Computed values

The etch step (*O)3SiH + HF(g) + H2O(g) → (*O)2SiHF + *OH + H2O(g) (HF breaking the Si-O back bond, with H2O as the proton's relay) on OH-terminated SiO2(101) (α-cristobalite, single silanols, 4.9 OH nm⁻²) (1.63 nm² slab model) was studied in HSE06-D3(BJ)//r2SCAN+rVV10 with a ωB97M-V cluster correction (remark: not checked against measurements), where its coadsorption energy E_coads of both reactant molecules (negative = bound) equals -1.24 eV, its energy of the separated products relative to the separated reactants equals 0.05 eV and its reaction energy from separated reactants to adsorbed products equals -0.43 eV.